Computed values

* the gas-phase dissociative ionization e⁻ + PGMEA → CH3OCH2CH(O)CH3 + CH3CO⁺ + 2 e⁻, parent molecule: 1-methoxy-2-propyl acetate: B2GP-PLYP-D3(BJ)//ωB97X-D3(BJ) (remark: this method's mean absolute error is over its lab check's limit) thermochemical onset at 0 K 11.14 eV
* Ir(CO)₃⁻ formation by electron attachment to gas-phase IrH(CO)₃ with loss of a neutral hydrogen atom: CCSD(T)//ωB97X-D3(BJ) (remark: not checked against measurements) thermochemical onset at 0 K 0.79 eV
* electron-induced dipolar dissociation of gaseous NiI₂ into I⁻ and NiI⁺: B2GP-PLYP-D3(BJ)//ωB97X-D3(BJ) (remark: not checked against measurements; a ground state's spin is unsure; an electronic state is unsure) thermochemical onset at 0 K 8.22 eV
* gas-phase ion-pair formation e⁻ + SnMe(NH2)3 → SnMe(NH2)2⁺ + NH2⁻ + e⁻: CCSD(T)//ωB97X-D3(BJ) (remark: not checked against measurements) thermochemical onset at 0 K 8.82 eV
* dissociative electron attachment to gas-phase CHF₂Cl yielding F⁻ and CHFCl: B2GP-PLYP-D3(BJ)//ωB97X-D3(BJ) (remark: not checked against measurements) thermochemical onset at 0 K 1.59 eV
* the gas-phase dissociative electron attachment e⁻ + ZnEtF → ZnEt⁻ + F: r2SCAN-D4//ωB97X-D3(BJ) (remark: not checked against measurements) thermochemical onset at 0 K 4.76 eV
* electron-induced dipolar dissociation of gaseous SiCl₂BrI into Br⁻ and SiCl₂I⁺: B2GP-PLYP-D3(BJ)//ωB97X-D3(BJ) (remark: not checked against measurements) thermochemical onset at 0 K 8.08 eV
* gas-phase dissociative ionization e⁻ + ZrF(NMe2)2 → ZrF(NMe2)⁺ + NMe2 + 2 e⁻: r2SCAN-D4//ωB97X-D3(BJ) (remark: not checked against measurements) thermochemical onset at 0 K 9.91 eV
* gas-phase ion-pair formation e⁻ + HfCp(NMe2)3 → Hf(NMe2)3⁺ + Cp⁻ + e⁻: r2SCAN-D4//ωB97X-D3(BJ) (remark: not checked against measurements) thermochemical onset at 0 K 7.68 eV
* the gas-phase ion-pair formation e⁻ + PF5 → PF4⁺ + F⁻ + e⁻: CCSD(T)//ωB97X-D3(BJ) (remark: not checked against measurements) thermochemical onset at 0 K 9.77 eV
* SO⁺ formation from gas-phase SOCl (e⁻ + SOCl → SO⁺ + Cl + 2e⁻): r2SCAN-D4//ωB97X-D3(BJ) (remark: not checked against measurements) thermochemical onset at 0 K 13.03 eV
* gas-phase dissociative electron attachment e⁻ + MgCp(NHMe) → Mg(NHMe) + Cp⁻: PBE0-D3(BJ)//ωB97X-D3(BJ) (remark: not checked against measurements) thermochemical onset at 0 K 1.70 eV
* gas-phase dissociative electron attachment e⁻ + Si(NMe2)2 → Si(NMe2) + NMe2⁻: CCSD(T)//ωB97X-D3(BJ) (remark: not checked against measurements) thermochemical onset at 0 K 3.07 eV
* gas-phase dissociative electron attachment e⁻ + MoOCl(OtBu) → MoCl(OtBu) + O⁻: PBE0-D3(BJ)//ωB97X-D3(BJ) (remark: not checked against measurements) thermochemical onset at 0 K 5.16 eV
* gas-phase dissociative ionization e⁻ + SiCl2(NEt2) → SiCl(NEt2)⁺ + Cl + 2 e⁻: B2GP-PLYP-D3(BJ)//ωB97X-D3(BJ) (remark: not checked against measurements) thermochemical onset at 0 K 10.93 eV
* YO⁺ formation from gas-phase YOBr (e⁻ + YOBr → YO⁺ + Br + 2e⁻): r2SCAN-D4//ωB97X-D3(BJ) (remark: not checked against measurements) thermochemical onset at 0 K 10.24 eV
* MoHF₂⁻ formation by electron attachment to gas-phase MoHF₃ with loss of a neutral fluorine atom: ωB97M-V//ωB97X-D3(BJ) (remark: not checked against measurements) thermochemical onset at 0 K 3.85 eV
* the gas-phase dissociative electron attachment e⁻ + InMe2(acac) → InMe(acac) + CH3⁻, acac: acetylacetonato: PBE0-D3(BJ)//ωB97X-D3(BJ) (remark: not checked against measurements) thermochemical onset at 0 K 2.79 eV
* OH⁺ + Mn(CO)₃ + 2e⁻ fragmentation channel of gas-phase Mn(OH)(CO)₃ under electron impact: PBE0-D3(BJ)//ωB97X-D3(BJ) (remark: not checked against measurements; the double hybrid and the other functionals disagree) thermochemical onset at 0 K 16.85 eV
* dissociative electron attachment to gas-phase MoO₂Br yielding O⁻ and MoOBr: CCSD(T)//ωB97X-D3(BJ) (remark: not checked against measurements; some of this molecule's thresholds have a large triples correction) thermochemical onset at 0 K 4.94 eV
* the gas-phase dissociative ionization e⁻ + MoH → Mo + H⁺ + 2 e⁻: PBE0-D3(BJ)//ωB97X-D3(BJ) (remark: not checked against measurements) thermochemical onset at 0 K 15.90 eV
* gas-phase dissociative ionization e⁻ + BH2(OtBu) → BH(OtBu) + H⁺ + 2 e⁻: PBE0-D3(BJ)//ωB97X-D3(BJ) (remark: not checked against measurements) thermochemical onset at 0 K 17.83 eV
* gas-phase dissociative electron attachment e⁻ + Co(NH2)(chd) → Co(NH2)⁻ + chd, chd: 1,3-cyclohexadiene: B2GP-PLYP-D3(BJ)//ωB97X-D3(BJ) (remark: not checked against measurements; a ground state's spin is unsure; spin-contaminated) thermochemical onset at 0 K 0.75 eV
* gas-phase electron-impact dissociative ionization ScFCl₂ + e⁻ → Cl⁺ + ScFCl + 2e⁻: ωB97M-V//ωB97X-D3(BJ) (remark: not checked against measurements) thermochemical onset at 0 K 18.16 eV
* gas-phase ion-pair formation e⁻ + HfCpH3 → HfCpH2⁺ + H⁻ + e⁻: CCSD(T)//ωB97X-D3(BJ) (remark: not checked against measurements) thermochemical onset at 0 K 9.00 eV
* gas-phase dissociative ionization e⁻ + RhCp(cod) → Rh(cod)⁺ + Cp + 2 e⁻, cod: 1,5-cyclooctadiene: B2GP-PLYP-D3(BJ)//ωB97X-D3(BJ) (remark: not checked against measurements) thermochemical onset at 0 K 10.25 eV
* gas-phase dissociative ionization e⁻ + SiEtCl3 → SiEtCl2 + Cl⁺ + 2 e⁻: r2SCAN-D4//ωB97X-D3(BJ) (remark: not checked against measurements) thermochemical onset at 0 K 17.71 eV
* gas-phase dissociative electron attachment e⁻ + EtCpH → EtCp⁻ + H, parent molecule: 1-ethylcyclopentadiene: CCSD(T)//ωB97X-D3(BJ) (remark: not checked against measurements) thermochemical onset at 0 K 1.74 eV
* the gas-phase dissociative electron attachment e⁻ + RuCp(SiH3)(CO) → Ru(SiH3)(CO)⁻ + Cp: r2SCAN-D4//ωB97X-D3(BJ) (remark: not checked against measurements; a ground state's spin is unsure) thermochemical onset at 0 K 2.69 eV
* the gas-phase dissociative ionization e⁻ + Zr(OEt)3 → Zr(OEt)2⁺ + OEt + 2 e⁻: ωB97M-V//ωB97X-D3(BJ) (remark: not checked against measurements; a structure keeps a stray imaginary mode) thermochemical onset at 0 K 10.75 eV
* the gas-phase ion-pair formation e⁻ + Mo(CO)6 → Mo(CO)5⁻ + CO⁺ + e⁻: r2SCAN-D4//ωB97X-D3(BJ) (remark: not checked against measurements) thermochemical onset at 0 K 13.44 eV
* gas-phase dissociative electron attachment e⁻ + TaF4(NHtBu) → TaF3(NHtBu)⁻ + F: ωB97M-V//ωB97X-D3(BJ) (remark: not checked against measurements) thermochemical onset at 0 K 4.74 eV